Computed values

## V2CoRh in P4/mmm, no. 123
DFT (r2SCAN) results
mean atoms-in-molecules (AIM) charge on V: 0.93 e
mean atoms-in-molecules (AIM) charge on Co: -0.59 e
mean atoms-in-molecules (AIM) charge on Rh: -1.28 e

## AgV4S8 in F-43m, no. 216
DFT (r2SCAN) results
mean atoms-in-molecules (AIM) charge on Ag: 0.49 e
mean atoms-in-molecules (AIM) charge on V: 1.57 e
mean atoms-in-molecules (AIM) charge on S: -0.84 e

## Ba7Ru4O15Cl2 in R-3m, no. 166
DFT (r2SCAN) results
mean atoms-in-molecules (AIM) charge on Ba: 1.61 e
mean atoms-in-molecules (AIM) charge on Ru: 1.90 e
mean atoms-in-molecules (AIM) charge on O: -1.15 e
mean atoms-in-molecules (AIM) charge on Cl: -0.84 e

## Ca2Ni3Al9 in C2/c, no. 15
DFT (r2SCAN) results
mean atoms-in-molecules (AIM) charge on Ca: 1.22 e
mean atoms-in-molecules (AIM) charge on Ni: -3.07 e
mean atoms-in-molecules (AIM) charge on Al: 0.75 e

## C7H13NO2S2 in P2_1, no. 4
r²SCAN+rVV10 results
mean atoms-in-molecules (AIM) charge on C: 0.32 e
mean atoms-in-molecules (AIM) charge on H: 0.10 e
mean atoms-in-molecules (AIM) charge on O: -1.24 e
mean atoms-in-molecules (AIM) charge on N: -1.06 e
mean atoms-in-molecules (AIM) charge on S: -0.02 e

## CuSeO3 in C2/m
r²SCAN+U+rVV10 results
mean atoms-in-molecules (AIM) charge on Cu: 1.23 e
mean atoms-in-molecules (AIM) charge on Se: 2.10 e
mean atoms-in-molecules (AIM) charge on O: -1.11 e

## C8H20N6S2 in Cc
r²SCAN+rVV10 results
mean atoms-in-molecules (AIM) charge on C: 0.48 e
mean atoms-in-molecules (AIM) charge on H: 0.20 e
mean atoms-in-molecules (AIM) charge on N: -1.24 e
mean atoms-in-molecules (AIM) charge on S: -0.25 e

## MgIn2GeN4 in I-42m, no. 121
DFT (r2SCAN) results
mean atoms-in-molecules (AIM) charge on Mg: 1.70 e
mean atoms-in-molecules (AIM) charge on In: 1.52 e
mean atoms-in-molecules (AIM) charge on Ge: 2.04 e
mean atoms-in-molecules (AIM) charge on N: -1.70 e

## Au2NiAl in P4mm, no. 99
DFT (r2SCAN) results
mean atoms-in-molecules (AIM) charge on Au: -0.57 e
mean atoms-in-molecules (AIM) charge on Ni: -0.84 e
mean atoms-in-molecules (AIM) charge on Al: 1.97 e

## B3N3H6Cl6 in Pnma, no. 62
r²SCAN+rVV10 results
mean atoms-in-molecules (AIM) charge on B: 2.18 e
mean atoms-in-molecules (AIM) charge on N: -1.65 e
mean atoms-in-molecules (AIM) charge on H: 0.46 e
mean atoms-in-molecules (AIM) charge on Cl: -0.72 e

## ordered Hf2.5Ti0.5Zn2 in P4/mmm, no. 123
DFT (r2SCAN) results
mean atoms-in-molecules (AIM) charge on Hf: 0.78 e
mean atoms-in-molecules (AIM) charge on Ti: 0.45 e
mean atoms-in-molecules (AIM) charge on Zn: -1.09 e

## K3Cr2P3S12 in P21/c
r²SCAN+rVV10 results
mean atoms-in-molecules (AIM) charge on K: 0.85 e
mean atoms-in-molecules (AIM) charge on Cr: 1.41 e
mean atoms-in-molecules (AIM) charge on P: 1.65 e
mean atoms-in-molecules (AIM) charge on S: -0.86 e

## C10H20Cl3NbO2 in P-1, no. 2
r²SCAN+rVV10 results
mean atoms-in-molecules (AIM) charge on Nb: 2.22 e
mean atoms-in-molecules (AIM) charge on H: 0.05 e
mean atoms-in-molecules (AIM) charge on C: 0.11 e
mean atoms-in-molecules (AIM) charge on O: -1.14 e
mean atoms-in-molecules (AIM) charge on Cl: -0.64 e

## Ca5Pd in Pmma, no. 51
DFT (r2SCAN) results
mean atoms-in-molecules (AIM) charge on Pd: -3.03 e

## Ba5Er8Zn4O21 in I4/m, no. 87
DFT (r2SCAN) results
mean atoms-in-molecules (AIM) charge on Ba: 1.53 e
mean atoms-in-molecules (AIM) charge on Er: 2.15 e
mean atoms-in-molecules (AIM) charge on Zn: 1.24 e
mean atoms-in-molecules (AIM) charge on O: -1.42 e

## CaPd5Au2 in I4/mmm, no. 139
DFT (r2SCAN) results
mean atoms-in-molecules (AIM) charge on Ca: 1.34 e
mean atoms-in-molecules (AIM) charge on Pd: -0.13 e
mean atoms-in-molecules (AIM) charge on Au: -0.35 e

## Nb7Se12 in C2/m
r²SCAN+rVV10 results
mean atoms-in-molecules (AIM) charge on Nb: 1.42 e
mean atoms-in-molecules (AIM) charge on Se: -0.83 e

## Y2MoRu3 in R-3m, no. 166
DFT (r2SCAN) results
mean atoms-in-molecules (AIM) charge on Y: 1.59 e
mean atoms-in-molecules (AIM) charge on Mo: 0.12 e
mean atoms-in-molecules (AIM) charge on Ru: -1.10 e

## Nb12InSn3 in Pmmm, no. 47
DFT (r2SCAN) results
mean atoms-in-molecules (AIM) charge on Nb: 0.31 e
mean atoms-in-molecules (AIM) charge on In: -0.79 e
mean atoms-in-molecules (AIM) charge on Sn: -0.98 e

## K2Zr(PO4)2 in P-3, no. 147
DFT (r2SCAN) results
mean atoms-in-molecules (AIM) charge on K: 0.89 e
mean atoms-in-molecules (AIM) charge on Zr: 2.81 e
mean atoms-in-molecules (AIM) charge on P: 3.88 e
mean atoms-in-molecules (AIM) charge on O: -1.54 e

## PbS2 in I4/mcm, no. 140
DFT (r2SCAN) results
mean atoms-in-molecules (AIM) charge on Pb: 1.09 e
mean atoms-in-molecules (AIM) charge on S: -0.54 e

## SrCrP2O7 in P2_1/c, no. 14
r²SCAN+U results
mean atoms-in-molecules (AIM) charge on Sr: 1.72 e
mean atoms-in-molecules (AIM) charge on Cr: 1.53 e
mean atoms-in-molecules (AIM) charge on P: 3.88 e
mean atoms-in-molecules (AIM) charge on O: -1.57 e

## Sc2RhGe in P21/m
DFT (r2SCAN) results
mean atoms-in-molecules (AIM) charge on Sc: 1.54 e
mean atoms-in-molecules (AIM) charge on Rh: -1.74 e
mean atoms-in-molecules (AIM) charge on Ge: -1.33 e

## Hf3CN2 in Immm, no. 71
DFT (r2SCAN) results
mean atoms-in-molecules (AIM) charge on Hf: 2.07 e
mean atoms-in-molecules (AIM) charge on C: -2.26 e
mean atoms-in-molecules (AIM) charge on N: -1.97 e

## Cs7Au4At in Cm
DFT (r2SCAN) results
mean atoms-in-molecules (AIM) charge on Cs: 0.70 e
mean atoms-in-molecules (AIM) charge on Au: -1.01 e
mean atoms-in-molecules (AIM) charge on At: -0.84 e

## LiPb2PdO6 in P21/c
DFT (r2SCAN) results
mean atoms-in-molecules (AIM) charge on Li: 0.91 e
mean atoms-in-molecules (AIM) charge on Pb: 1.88 e
mean atoms-in-molecules (AIM) charge on Pd: 1.51 e
mean atoms-in-molecules (AIM) charge on O: -1.03 e

## Pd8Cu2Bi in C2/m, no. 12
DFT (r2SCAN) results
mean atoms-in-molecules (AIM) charge on Pd: -0.16 e
mean atoms-in-molecules (AIM) charge on Cu: 0.27 e
mean atoms-in-molecules (AIM) charge on Bi: 0.72 e

## Li2CeSc2Se6 in C2/m, no. 12
DFT (r2SCAN) results
mean atoms-in-molecules (AIM) charge on Li: 0.91 e
mean atoms-in-molecules (AIM) charge on Ce: 1.84 e
mean atoms-in-molecules (AIM) charge on Sc: 1.81 e
mean atoms-in-molecules (AIM) charge on Se: -1.21 e

## YAgIn in P-62m, no. 189
DFT (r2SCAN) results
mean atoms-in-molecules (AIM) charge on Y: 1.65 e
mean atoms-in-molecules (AIM) charge on Ag: -1.23 e
mean atoms-in-molecules (AIM) charge on In: -0.43 e

## Ba5PdI4 in C2/m, no. 12
r²SCAN+rVV10 results
mean atoms-in-molecules (AIM) charge on Ba: 1.19 e
mean atoms-in-molecules (AIM) charge on Pd: -2.16 e
mean atoms-in-molecules (AIM) charge on I: -0.94 e

## Ag5Al4 in C2/m, no. 12
DFT (r2SCAN) results
mean atoms-in-molecules (AIM) charge on Ag: -0.63 e
mean atoms-in-molecules (AIM) charge on Al: 0.79 e

## Ca2SnMoO6 in P2_1/c, no. 14
DFT (r2SCAN) results
mean atoms-in-molecules (AIM) charge on Ca: 1.60 e
mean atoms-in-molecules (AIM) charge on Sn: 2.54 e
mean atoms-in-molecules (AIM) charge on Mo: 2.29 e
mean atoms-in-molecules (AIM) charge on O: -1.34 e